DFT results

(001) BeSnSb2 surface in No. 122, terminated by a half layer of Sb over BeSn, from the bulk band edges; r²SCAN+rVV10; ionization potential 4.8 eV